DFT results

With PBEsol+DMFT, we obtain for V2AlC MAX phase a largest lasting moment of a d shell in the paramagnet of 0.156 μB, a largest instantaneous moment of a d shell of 1.789 μB and a mass enhancement of the quasiparticles of 1.217.

With PBEsol, we obtain for Sr2TlTaO6 in C2/m, monoclinic a static permittivity of 40.9.

Calculations on Cs2LiAlCl6 in Fm-3m, cubic with PET-OMAD-S+D3(BJ) (machine-learned potential) yield a volume of 23.5 Å³/atom.

With HSE06, we obtain for Ga3SbN2 in Cmc2_1, orthorhombic (remark: doubtful: it includes the strain energy of another functional's geometry) an energy of mixing from GaN and GaSb in the P63mc structure of 324.9 meV/atom.

With ωB97X, we obtain for MgZnSe2 in R-3m (-1.2% biaxial strain in the (10-10) plane) a calculated smallest direct gap of 5.813 eV.

With HSE06, we obtain for SrAl2Se4 in I422 (on the lattice of CaAl2Se4) a calculated band gap of 3.89 eV.

Calculations on YScNb2O8 in I-4, tetragonal with PBEsol (remark: doubtful) yield a hole mass (harmonic mean over directions) of 1.832 m_e.

Calculations on CuNiP in P4/nmm with PBEsol yield a density of states within about 0.2 eV of the Fermi level of 0.632 states/eV per atom, a shear modulus (Hill average) of 25.54 GPa, a Young's modulus (Hill average) of 72.95 GPa, an elastic constant C11 of 229.3 GPa, an elastic constant C12 of 113.0 GPa and an elastic constant C13 of 136.7 GPa.

With r2SCAN, we obtain for SiC in Cm, monoclinic (pressure: 3 GPa) a density of states within about 0.2 eV of the Fermi level of 0.147 states/eV per atom.

With N12, we obtain for ZnCd2C3N6 in C2/m (at 16 GPa) a volume of 10.6 Å³/atom.

With optB88-vdW, we obtain for Ba3SrI4Br4 in Pm, monoclinic (remark: doubtful: it includes the strain energy of another functional's geometry) an energy of formation of -2.44 eV/atom.

With revTPSS, we obtain for Si4Ge3Sn in Cm, monoclinic a density of states within about 0.2 eV of the Fermi level of 0.030 states/eV per atom.

With r2SCAN, we obtain for MgRh3B in P63/mmc a lattice constant a of 5.621 Å, a lattice constant c of 4.834 Å, a density of 8.632 g/cm³ and a mean distance to the nearest neighbour of 2.217 Å.

With PBEsol, we obtain for ScCu2Ga4 in R-3m, rhombohedral a calculated band gap of 0.00 eV.

Calculations on La4In4SeS in C2/m with SG4 yield a density of states within about 0.2 eV of the Fermi level of 0.302 states/eV per atom.

Calculations on Ba2IrO4 in I4/mmm, tetragonal ([100]–[001] shear strain: +1.2%) with HSE06 yield a lowest optical phonon at the zone centre (negative if imaginary) of 94.75 cm⁻¹.

With r2SCAN+D3(BJ), we obtain for Pt in R-3m, rhombohedral a resistivity times mean free path, ρλ (in the basal plane) of 3.760 10⁻¹⁶ Ω m² and a resistivity times mean free path, ρλ (along c) of 6.234 10⁻¹⁶ Ω m².

With BEEF-vdW, we obtain for Ti3WAl4 in C2, monoclinic an energy of formation of -0.25 eV/atom.

With HSE06, we obtain for Sr4Po3S in Pm-3m, cubic a calculated smallest direct gap of 2.446 eV.

With PET-OMAD-S (machine-learned potential), we obtain for In5P3As2 in I-4m2, tetragonal an energy of formation of -0.20 eV/atom.

With r2SCAN50, we obtain for Na3As-type K3As in P6_3/mmc, hexagonal a calculated smallest direct gap of 2.500 eV.

Calculations on FeCo2AlC in P4/mmm, tetragonal (under biaxial strain of -1% in the (100) plane) with HSE06 (remark: doubtful: the reference from which the result counts may be unsound; without LO-TO splitting) yield a top optical phonon of 835 cm-1.

Calculations on BaCoNiAs2 in I-4m2, tetragonal (same cell size and shape as BaCoNiP2) with SevenNet-0 (machine-learned potential) (remark: without LO-TO splitting) yield a top optical phonon of 253 cm-1.

Calculations on Ni4LiCu in P2/m, monoclinic with r2SCAN yield a volume of 10.8 Å³/atom.

Calculations on TiMo2Ni9 in Fmmm with PBEsol yield an elastic Debye temperature of 501.6 K.

Calculations on BeZn2S3 in Imm2, orthorhombic with HSE06+BSE yield a refractive index at 589 nm with excitons of 2.535.

Calculations on Sr2Zn3CdO6 in C2, monoclinic with r2SCAN+D3(BJ) (remark: doubtful) yield a hole mass (harmonic mean over directions) of 1.101 m_e.

With HSE06, we obtain for TiAgB in Cmcm, orthorhombic a density of states within about 0.2 eV of the Fermi level of 0.317 states/eV per atom.

Calculations on Ti2TaIr in P4_2/mmc, tetragonal with r2SCAN-L yield a volume of 16.2 Å³/atom.

Calculations on La3ZnIn2 in P4/mmm, tetragonal (under biaxial strain of +2.25% in the (001) plane) with r2SCAN (remark: without LO-TO splitting) yield a top optical phonon of 111 cm-1.

With MVS, we obtain for BaAu2SiTe3Se in P1 a calculated smallest direct gap of 0.982 eV.

Calculations on Sb3AsN4O4 in P1, triclinic with r2SCAN+D4 (remark: doubtful: it includes the strain energy of another functional's geometry) yield an energy of formation of -0.12 eV/atom.